Computed values

r2SCAN+D3 run on SrBiO2Cl [Cmcm] finished: total hyperbolic bandwidth = 268 cm-1, lowest optical phonon frequency = 86 cm-1